Crystal & System & Theory & Remark & Nuclear quadrupole coupling constant C$_Q$ of ⁴⁷Ti [MHz] \\
\hline
rutile (TiO$_2$) & vacant oxygen site, charge 0, spin 1, about C1 symmetry, nucleus: Ti with 6 O at 1.98 to 2.05 Å, 5.45 Å from the atom with the most spin & PBEsol on HSE06 geometries & not checked against measurements & 12.6 \\